oxidation of the Si-Si linkage in Si(SiH3)(OH)2-SiH3 (a molecular model of silicon) in aqueous media with H2O2 as the oxidant, 3 further explicit waters, etchant at 1 mol/L, multistep oxidation / ωB97M-V/SMD//B3LYP-D4 (remark: this method missed its lab check) / electronic energy of the reactant complex relative to the separated reactants -43.0 kJ/mol / electronic energy of the first transition state relative to the separated reactants (Si-O forms and H transfer) 13.3 kJ/mol / electronic energy of the first intermediate relative to the separated reactants (adduct) 12.2 kJ/mol / electronic energy of the second transition state relative to the separated reactants (H transfer) 23.4 kJ/mol / electronic energy of the second intermediate relative to the separated reactants (adduct) -8.3 kJ/mol / electronic energy of the third transition state relative to the separated reactants (Si-O forms, Si-Si breaks, O-O breaks and 3 H transfers) 31.7 kJ/mol
wurtzite AlN in P6_3mc, Sn-on-Al substitution, with the pure elements as reservoirs / r2SCAN with HSE06 band edges (remark: not checked against measurements) / formation energy with Fermi level in mid gap 4.30 eV / most stable charge with Fermi level in mid gap 1 e
B4 ZnO, Te-on-O substitution, charge 0 / r²SCAN / Bader charge of Zn (mean over 4 atoms 2.5 Å from the defect's centre) 1.11 e / Bader charge of Zn (one atom 3.2 Å from the defect's centre) 1.29 e / Bader charge of O (mean over 3 atoms 3.3 Å from the defect's centre) -1.27 e / Bader charge of O (mean over 7 atoms 3.4 Å from the defect's centre) -1.27 e / Bader charge of O (one atom 5.1 Å from the defect's centre) -1.29 e
Hf-doped BaTiO3 perovskite (2 Hf replacing Ti per 8 f.u.), one quasi-random cell, stress-free, space group Cm / r2SCAN+rVV10 (remark: not checked against measurements) / effective coordination number of Hf 6 / largest displacement of Hf from its ideal site 0.05 Å / mean bond length of Ti 1.937 Å / shortest bond of Ti 1.830 Å / effective coordination number of Ti 4.9 / largest displacement of Ti from its ideal site 0.21 Å
the aqueous reaction HF + SiF2(GeH3)2 → SiF3(GeH3) + GeH4, undissociated molecules at 1 mol/L in pure water, no explicit solvent / r2SCAN-D4/SMD//B3LYP-D4 (remark: checked against only a few measurements; the continuum hydrates HF too weakly) / Gibbs energy of reaction at 25 °C -139.1 kJ/mol
hydrogenated amorphous silicon carbonitride (SiCN:H) with 21% H (modelled as Si46N32C26H28), one HCl molecule, at one cell's lowest site, centred 2.45 Å from the nearest atom of the undisturbed glass, closest contact H to N 1.73 Å, at rest / r2SCAN+rVV10 (remark: the glass is a bond-switching model; bonds of the glass change; for the intact gas, which may also react with the glass; counted from a lower form of the glass) / harmonic wavenumber of the guest with the glass held still (highest mode) 1800 cm-1 / harmonic wavenumber of the guest with the glass held still (2nd highest mode) 810 cm-1 / harmonic wavenumber of the guest with the glass held still (3rd highest mode) 750 cm-1 / harmonic wavenumber of the guest with the glass held still (4th highest mode) 150 cm-1 / harmonic wavenumber of the guest with the glass held still (5th highest mode) 100 cm-1 / harmonic wavenumber of the guest with the glass held still (6th highest mode) 40 cm-1
the gas-phase dissociative ionization e⁻ + GeH3(NEtMe) → GeH3⁺ + NEtMe + 2 e⁻ / r2SCAN-D4//ωB97X-D3(BJ) (remark: not checked against measurements) / thermochemical threshold energy at 0 K 10.84 eV
amorphous InZnO_x (In/Zn = 2/1), In atom (bonded to 6 O; 3.68 Å from the defect) at an O vacancy holding one H (charge +1; as H on metal; the missing O was bonded to 3 In and 1 Zn; nearest metals Zn at 2.2 Å, In at 2.2 Å, In at 2.3 Å, In at 2.3 Å and Zn at 3.4 Å) / HSE06 on r2SCAN geometries (remark: such values missed their lab check, which had only other elements; a learned potential made the glass) / quadrupole coupling C_Q of ¹¹⁵In 230 MHz
dissociation of gaseous TiCl3(NH3)⁺ into TiCl2(NH3) and Cl⁺ / ωB97M-V//ωB97X-D3(BJ) (remark: not checked against measurements; unsure, as CCSD(T) disagrees) / dissociation energy at 0 K 9.78 eV
the aqueous oxidation of the Si-Sn bond of SiH2(OH)-SnH3 (a cluster model of SiGeSn) by peracetic acid, 3 further explicit waters, etchant at 1 mol/L, multistep oxidation / LC-ωPBE-D3(BJ)/SMD//B3LYP-D4 (remark: this method missed its lab check; the change with temperature is unreliable) / log10 of the Eyring rate per bond in s⁻¹ (80 °C, 1 mol/L of etchant) -0.3
the gas-phase reaction Si(OCH3)3(CH2CH2CH3) + cyclo[CH2SiH2CH2SiH2] → Si(OCH3)2(CH2CH2CH3)(CH2SiH2CH2SiH2OCH3), second reactant: a molecular model of a carbosilane ring of two Si; surface modeled: a low-k organosilicate / PBE0-D3(BJ)//ωB97X-D3(BJ) (remark: not checked against measurements) / reaction enthalpy at 298 K -87.1 kJ/mol
*SiHBr2 → *SiHBr + *Br on NbSi2(10-12) (Si-terminated) / r2SCAN+rVV10//rev-vdW-DF2 (remark: the same calculation in rev-vdW-DF2 missed its lab check; no saddle, as the path falls straight to the products; the top lies below the separated reactants or products) / energy of the proposed path's top above the adsorbed reactant -0.07 eV
reaction in water in which HO2⁻ retains its O–O bond while cleaving the Si–O bond of a SiF3-OSi(OH)3 cluster used to model SiO2, 3 further explicit waters, etchant at 1 mol/L, associative path / ωB97M-V/SMD//B3LYP-D4 (remark: this method missed its lab check) / gas-phase electronic part of the Gibbs energy barrier at 25 °C 137.6 kJ/mol / continuum solvation part of the Gibbs energy barrier at 25 °C -81.5 kJ/mol / zero-point part of the Gibbs energy barrier at 25 °C -7.4 kJ/mol / thermal enthalpy part of the Gibbs energy barrier at 25 °C -7.1 kJ/mol / entropic (-TΔS) part of the Gibbs energy barrier at 25 °C 16.8 kJ/mol
an isolated pair of neutral Cr and Pt atoms, lowest electronic state found, relative to the separate atoms / scalar-relativistic r2SCAN (remark: not checked against measurements) / interaction energy (0.3 Å apart) 10340.7 eV / interaction energy (0.35 Å apart) 6881.7 eV / interaction energy (0.4 Å apart) 4679.7 eV / interaction energy (0.45 Å apart) 3278.1 eV / interaction energy (0.5 Å apart) 2362.7 eV / interaction energy (0.6 Å apart) 1292.7 eV
otherwise H-saturated Si(110), reaction Br* + H* → HBr(g) (recombinative desorption) at two bonded surface atoms (Ge-Br and Ge-H), 1.25 nm² cell / transition-state theory on RPBE//r2SCAN+rVV10 (remark: r2SCAN+rVV10 missed its lab check on barriers; the products lie above the transition state) / log10 of the rate constant of crossing the barrier in s⁻¹ (400 °C) 0.7 / log10 of the rate constant of crossing the barrier in s⁻¹ (600 °C) 3.6 / log10 of the rate constant of crossing the barrier in s⁻¹ (800 °C) 5.4 / log10 of the rate constant of crossing the barrier in s⁻¹ (1000 °C) 6.7
180° domain wall on (11-20) in R3c LiTaO3, the Y wall, at +1% biaxial strain across the polar axis / r²SCAN / wall width 2ξ of a tanh profile 2.9 Å
pristine NiSi(010) in the Pnma setting with b as the smallest lattice parameter, C atom (bonded to 3 H and N; one of 2 alike) of intact adsorbed SiMe3(NMe2), coverage 0.89 per nm² / RPBE ΔSCF on r2SCAN+rVV10 geometries (remark: its lab check passed, but had no case like this; the thin slab distorts; the surface is metastable, as it has a lower form) / core-level C 1s binding energy (from the Fermi level, calibrated to one measured line) 285.89 eV
amorphous SiO2 surface with Si-CH3 species at an areal density of 4.1 nm⁻², C atom (in C3H6O2; bonded to 2 O and C, and to C of the surface) of reacted EtCOOH (turned into C4H9O2 (with CH3 from the slab, on Si)), coverage 0.69 per nm² / r2SCAN ΔSCF on r2SCAN+rVV10 geometries (remark: not checked against measurements; one small patch, and a learned potential made the glass; other products may be lower) / core-level C 1s binding-energy shift (relative to C bonded to 2 O and C in gaseous EtCOOH) -1.90 eV / initial-state part of the C 1s shift (relative to C bonded to 2 O and C in gaseous EtCOOH) -0.50 eV / final-state (screening) part of the C 1s shift (relative to C bonded to 2 O and C in gaseous EtCOOH) -1.40 eV
amorphous In-Ga-Zn oxide (In:Ga:Zn = 10:1:1), O atom (bonded to 3 In; 2.83 Å from the defect) at an O vacancy (charge +2; the missing O was bonded to 3 In; nearest metals In at 2.3 Å, In at 2.3 Å, In at 2.5 Å, In at 3.1 Å and In at 3.2 Å) / HSE06 on r2SCAN geometries (remark: such values missed their lab check; a learned potential made the glass) / quadrupole coupling C_Q of ¹⁷O 5.31 MHz
amorphous SiCN:H with a hydrogen content of 39 at.% (simulation cell Si36N22C28H54), reaction Si-C + H2O → Si-OH + H-C of one molecule with one Si-C bond, at one 1.85 Å bond picked as typical, with the attacked Si bonded to 1 H, 1 N and 2 C, and the leaving C to 1 H and 3 Si at angles of 106°, 110° and 116° to the bond / rev-vdW-DF2 on r2SCAN+rVV10 geometries (remark: not checked against measurements; the glass is a bond-switching model) / energy of the molecule beside the bond before it reacts (relative to the free gas and the empty glass) -0.59 eV
O2/bixbyite-Y2O3(111) (clean surface), coverage 0.52 per nm², intact / rev-vdW-DF2//r2SCAN+rVV10 (remark: not checked against measurements) / adsorption energy (negative if bound) -0.35 eV
NiAs-type VP / r2SCAN+rVV10//rev-vdW-DF2 (remark: not checked against measurements) / formation energy (from solid V and black phosphorus) -0.9 eV per atom
otherwise clean Si0.75Ge0.25(001)-(2×1) strained to the Si lattice constant (−1.0%), reaction Cl* + H* → HCl(g) (recombinative desorption) at the two atoms of one dimer (Si-Cl and Ge-H), 2.36 nm² cell / HSE06-D3(BJ)//r2SCAN+rVV10 (remark: not checked against measurements; one random arrangement of the alloy) / reaction energy (to the separated products) 2.38 eV / reaction energy (to the adsorbed products, before desorption) 2.03 eV / desorption energy of the gaseous product 0.35 eV
amorphous HfO2 surface with a starting OH density of 6.7 nm⁻², of which 5.0 nm⁻² has been replaced by fluorine, reaction OH(surface) + HF(g) → F(surface) + H2O(g), 1.20 nm² cell / rev-vdW-DF2//r2SCAN+rVV10 (remark: not checked against measurements; a rebuilt layer, which a real surface needn't reach; one patch of a glass that a learned potential made) / mean reaction energy (from zero up to this coverage) -0.43 eV / mean reaction energy (from 3.3 per nm² up to this coverage) -0.27 eV